We ran r2SCAN on tantalum nitride (P6̄m2, No. 187) (WC-type structure, under a constant hydrostatic pressure of 8 GPa, in tension along [2-1-10], other stresses relaxed, stress and strain counted from the hydrostatic state) and found that its [0001] lateral strain at a longitudinal tensile strain of 27.5% is -3.2 %.